Within r2SCAN+rVV10, Sr(XeF2)3(PF6)2 in C2/m is found to have a density of 3.92 g/cm³.
Sr4ZrTi3O12 in Pmmm was studied in r2SCAN, where its mean Bader charge (Sr) equals 1.63 e, its mean Bader charge (Zr) equals 2.63 e, its mean Bader charge (Ti) equals 2.34 e and its mean Bader charge (O) equals -1.35 e.